When Ti3S3Se2Te in P3m1 is calculated with rev-vdW-DF2, the lattice constant a is 3.433 Å, the lattice constant c is 18.74 Å, the density is 4.561 g/cm³ and the mean distance to the nearest neighbour is 2.523 Å.